First-principles data

LaYRh<sub>4</sub> intermetallic (F-43m) / r2SCAN / imaginary part of the dielectric constant due to interband transitions at 0.5 eV 77 / imaginary part of the dielectric constant due to interband transitions at 0.75 eV 71 / imaginary part of the dielectric constant due to interband transitions at 1 eV 56 / imaginary part of the dielectric constant due to interband transitions at 1.25 eV 54 / imaginary part of the dielectric constant due to interband transitions at 1.5 eV 46 / imaginary part of the dielectric constant due to interband transitions at 2 eV 25
Rh<sub>2</sub>IrCu intermetallic (P4/mmm) / r2SCAN / imaginary part of the dielectric constant due to interband transitions at 0.5 eV 166 / imaginary part of the dielectric constant due to interband transitions at 0.75 eV 128 / imaginary part of the dielectric constant due to interband transitions at 1 eV 110 / imaginary part of the dielectric constant due to interband transitions at 1.25 eV 67 / imaginary part of the dielectric constant due to interband transitions at 1.5 eV 51 / imaginary part of the dielectric constant due to interband transitions at 2 eV 31